Simulation summary

1. SrSc2NbO6 [R32], at 3 GPa: BLYP V/N 13 Å³ per atom
2. InGa4AlN6 [Cm]: PBE m_h* (harmonic average over directions) 0.448 m_0